- Al₃Lu (space group Pm-3m), V_Al-Cᵢ complex: DFT (r2SCAN) (remark: not checked against measurements) ΔE_f relative to the most stable C site (Al-rich limit set by E_f = 0 for a native defect) 1.61 eV, ΔE_f relative to the most stable C site (Lu-rich limit set by E_f = 0 for a native defect) 0.60 eV, defect formation energy relative to the lowest-energy C site, with chemical potentials halfway between their extremes 1.10 eV